Simulation summary

1. tungsten disilicide (space group #139), Liᵢ migration: RPBE on r²SCAN geometries (remark: not checked against measurements; may not be converged with the cell's size) solution energy at the highest saddle (against bulk Li) 5.66 eV